First-principles data

Crystal, System, Theory, Remark, "rms EPR linewidth ΔB_rms (whole pattern, In, Ga and H hyperfine structure) [mT]", "Square root of the second central moment of the full EPR spectrum due to In, Ga and H hyperfine interactions without the nucleus contributing most [mT]", Normalized participation ratio of the spin density (~170-atom cell)
"amorphous multicomponent oxide with In, Ga and Zn cations in a mole ratio of 3:2:1", "O vacancy (charge +1; the missing O was bonded to 3 In and 1 Ga; nearest metals Ga at 1.8 Å, In at 2.3 Å, In at 2.6 Å, In at 2.7 Å and In at 3.7 Å)", LAK on r2SCAN geometries, not checked against measurements; a learned potential made the glass; this form is never the stable one in HSE06, 91.4, 51.4, 0.044